Calculated properties

According to DFT-PBEsol, In2AlPAs2 (Pm) has a strong-absorption onset (α = 10 μm⁻¹) of 1.912 eV, a spectral reflectance at 589 nm of 40.53 %, an index of refraction at 589 nm of 4.317, a k at 589 nm of 0.875, an index of refraction at 193 nm of 1.020 and a k at 193 nm of 2.437.